Simulation summary

Calculations on a Ga atom (bonded to 4 O; 3.35 Å from the defect) at an O vacancy holding two H (charge 0; as two H on metals; the missing O was bonded to 1 Ga and 2 Zn; nearest metals Zn at 1.7 Å, Ga at 2.2 Å, Zn at 2.6 Å, Zn at 3.3 Å and Ga at 3.7 Å) in a-InGaZnO4 (low density, 5.53 g/cc) with DFT-r2SCAN (remark: not checked against measurements; a learned potential made the glass; includes a lasting rearrangement of the glass; with the core hole its sign may differ) yield a Ga 1s XPS binding energy shift (initial-state approximation) referenced to the mean of all Ga sites in the defect-free film of 0.06 eV and a Ga 1s binding energy shift without final-state effects, relative to the same atom in the absence of the defect of 0.12 eV.